When ScPd$_{2}$Cu (space group P4/mmm) is calculated with PBEsol, the phonon-limited resistivity at 300 K is 16 μΩ cm.
When Ti$_{2}$CuGe (space group P4/mmm) is calculated with HSE06, the lowest optical phonon at the zone centre (negative if imaginary) is 126.8 cm⁻¹.
When GeSiC (space group Imm2) (-1.5% [100] uniaxial strain) is calculated with r2SCAN, the density of states within about 0.2 eV of the Fermi level is 0.070 states/eV per atom, the energy relative to the unstrained cell is 2.729 meV/atom and the uniaxial stress, positive in tension is -3.834 GPa.
We ran MACE-MPA-0 (machine-learned potential) on strontium orthostannate (space group Cmce) (at a pressure of 10 GPa) and found that its volume is 14 Å³/atom.